Crystal & Symmetry & Case & Theory & Remark & Result \\
\hline
tetragonal SrMnCuGe2 & I-4m2, #119 & - & DFT-r2SCAN & the magnetic order is undecided & magnetic moment 0.00 μB per atom \\
W5CrP2 & P-4m2 & - & DFT-r2SCAN & - & density 15.12 g/cm³; energy above competing phases 437 meV/atom; cohesive energy 6.07 eV/atom; states at Fermi level 0.54 per eV per atom \\
rhombohedral NaTcCl6 & R-3, #148 & - & r²SCAN+rVV10 & - & magnetic moment 0.25 μB per atom \\
rhombohedral NpRu2Zn & R-3m, #166 & - & DFT-PBE & - & magnetic moment 0.64 μB per atom \\
monoclinic LiBeH3 & C2/c, #15 & - & DD-RSH-CAM & - & calculated band gap 7.07 eV \\
hexagonal W2Br3Cl3 & P-62m, #189 & - & r²SCAN+U+rVV10 & - & largest atomic moment 1.85 μB; magnetisation 0.00 T; lead of parallel spins over the best other order -350 meV per magnetic atom \\
double perovskite La2ZnRhO6 & - & - & DFT-PBE & - & magnetic moment 0.10 μB per atom \\
orthorhombic TiSnSe3 & Pnma, #62 & - & r²SCAN+rVV10 & - & magnetic moment 0.00 μB per atom \\
monoclinic Ag6ZrF14 & C2/m, #12 & - & DFT-r2SCAN & - & electronic permittivity by r2SCAN 5.74 \\
monoclinic LaSiP3 & P21/c, #14 & - & DFT-HSE06 & - & calculated least direct gap 1.58 eV \\
orthorhombic ScB2C2 & Pbam, #55 & - & DFT-PBE & - & volume 9.3 Å³ per atom \\
orthorhombic LaNi4Pt & Cmmm, #65 & - & DFT-r2SCAN & - & volume 14.9 Å³ per atom \\
orthorhombic RbRuO4 & Pnma, #62 & bands: r2scan & DFT-r2SCAN & - & width W of the frontier d bands 0.44 eV; strongest hopping in the frontier d bands 0.068 eV; spread of the frontier d orbitals' levels 0.08 eV \\
tetragonal Mn5SiB2 & I4/mcm, #140 & - & DFT-r2SCAN & - & density 6.65 g/cm³; cohesive energy 4.50 eV/atom; states at Fermi level 0.52 per eV per atom \\
trigonal Tl2C6S & P-3m1, #164 & - & r²SCAN+rVV10 & - & volume 17.7 Å³ per atom \\
ThSnN3 & Pbam & - & DFT-r2SCAN & - & density 8.68 g/cm³; cohesive energy 5.32 eV/atom; states at Fermi level 0.159 per eV per atom \\